the (111) antifluorite Mg2C surface (t_film = 12.5 Å) was studied in GW (G0W0@r²SCAN), where its computed band gap equals 1.7 eV.
Within DFT-PBEsol, Zr3IrNi2Zn3 in P-62m is found to have a lowest optical phonon at the zone centre (negative if imaginary) of 99.93 cm⁻¹.
the (110) MnFe4Ni5 surface in P4/m (t_film = 11.7 Å) was studied in r²SCAN+rVV10 (remark: doubtful: it includes the strain energy of another functional's geometry), where its surface energy equals 2.9 J/m2.
Tellurium replacing antimony in Ca2Au2PSb in P3m1 (substituted fraction x = 1/9) was studied in DFT-HSE06 (remark: doubtful), where its density of states within about 0.4 eV of the Fermi level equals 0.191 states/eV per atom.
A free-standing 2D crystal of HfSn4SSe9 was studied in r²SCAN+rVV10 (remark: doubtful), where its electron affinity equals 5.6 eV.
A neutral calcium monovacancy in Ca2RhAl3 in P6_3/mmc (supercell of 36 atoms) was studied in DFT-PBEsol, where its density of states within about 0.4 eV of the Fermi level equals 0.525 states/eV per atom.
Within DFT-HSE06, the (010) Mn2SbVO6 surface in P2_1/c (t_film = 5.4 Å) (remark: not the ground state) is found to have a mean distance to the nearest neighbour of 1.846 Å, a distance between the film's outermost nuclei of 6.037 Å and a shortest distance between two atoms of 1.616 Å.
HfMn2O3 in P-62c was studied in DFT-HSE06, where its volume equals 12 Å³/atom.